{"formula": "atomic fluorine adsorbed on Al-terminated RuAl(100)", "xc": "r2SCAN+rVV10//rev-vdW-DF2", "remark": "the same calculation in rev-vdW-DF2 missed its lab check", "ΔE_ads (negative for stable adsorption) [eV]": -5.72, "ΔE_form (ref. HF(g) and H₂(g)) [eV]": -2.05}
{"formula": "pyrrole adsorbed on bare α-Al2O3(0001)", "case": "undissociated, 0.73 molecules/nm²", "xc": "r2SCAN+rVV10", "binding energy to the surface (negative if bound) [eV]": -1.39}
{"formula": "C₂H₄ adsorbed at the bare (100) face of cubic TaN, distorted", "case": "undissociated, 0.65 molecules/nm²", "xc": "rev-vdW-DF2", "remark": "the same calculation in r2SCAN+rVV10 missed its lab check; the thin slab distorts; the surface is metastable, as it has a lower form", "binding energy to the surface (negative if bound) [eV]": -1.42}
{"formula": "Hf(OiPr)4 adsorbed on Si(100)-(2×1), with one OH and one H on each dimer, and every OH on the same side of the row", "case": "undissociated, 0.42 molecules/nm²", "xc": "ωB97M-V//r2SCAN+rVV10", "remark": "not checked against measurements; counts from the monomer, though the vapour can be largely dimers", "binding energy to the surface (negative if bound) [eV]": -1.50}
{"formula": "atomic Cl adsorbed on Al-terminated θ-CuAl2(001)", "xc": "rev-vdW-DF2", "remark": "this method missed its lab check", "ΔE_ads (negative for stable adsorption) [eV]": -3.90, "ΔE_form (ref. HCl(g) and H₂(g)) [eV]": -1.62}
{"formula": "EtCOOH adsorbed on amorphous Si3N4 with 4.3 NH2 and 4.3 NH per nm²", "case": "undissociated, 0.86 molecules/nm²", "xc": "RPBE-D3//r2SCAN+rVV10", "remark": "not checked against measurements; one small patch, and a learned potential made the glass; the surface is metastable, as it has a lower form", "binding energy to the surface (negative if bound) [eV]": -0.99}
{"formula": "SiMe3(NMe2) adsorbed on fluorinated β-Ga2O3(010), with 2.9 terminal F and 8.7 bridging F per nm²", "case": "undissociated, 0.73 molecules/nm²", "xc": "HSE06-D3//r2SCAN+rVV10", "remark": "not checked against measurements; the surface is metastable, as it has a lower form", "binding energy to the surface (negative if bound) [eV]": -1.73}
{"formula": "cyclo[CH(CH(CH3)2)CH2CH2CH(CH3)CH2CH2] adsorbed on Ru(10-11)", "xc": "RPBE//rev-vdW-DF2", "remark": "the same calculation in rev-vdW-DF2 missed its lab check", "ΔE_ads (negative for stable adsorption) [eV]": 0.43, "ΔE_form (ref. CH₄(g) and H₂(g)) [eV]": 8.48}